crystal; space group; system; method; remark; result
AlPO4; I-4; -; DFT (r2SCAN); -; computed direct band gap 6.488 eV
In6PNAs4; Pmm2; (001) in-plane biaxial strain of -2.4%; GFN1-xTB (tight binding); -; volume per atom 24.9 Å³ per atom
WSSe; P-3m1; +2% uniaxial strain parallel to [11-20]; PBE+D3(BJ); -; strain averaged over the two transverse directions -0.339 %
Al2PAs; P3m1; +0.5% uniaxial strain along [11-20]; PET-OMat-S (machine-learned potential); -; volume per atom 22.2 Å³ per atom
zinc blende BeS; -; -3% uniaxial strain parallel to [001]; DFT-PBE; without LO-TO splitting; top zone-centre optical mode 567 cm^-1
HfZr2S3Se3; P3m1; -; r²SCAN+D3(BJ); -; "unit-cell edge length a 3.712 Å; lattice parameter c 18.05 Å; density ρ 5.352 g/cm³; mean nearest-neighbour distance 2.595 Å; shortest Zr nearest-neighbour distance 2.557 Å; first-shell Zr bond distance (max.) 2.689 Å"
YScGa4N6; Cm; -; DFT-PBE; -; "density ρ 5.245 g/cm³; mean nearest-neighbour distance 2.004 Å; unit-cell edge length a 5.861 Å; unit-cell edge length b 10.18 Å; lattice parameter c 5.272 Å; conventional-cell β 90.14 degrees"
In4NPAs2; R3m; -3% uniaxial strain parallel to [0001]; MACE-MPA-0 (machine-learned potential); -; "energy relative to the unstrained structure 6.860 meV/atom; uniaxial stress (tension positive) -2.884 GPa"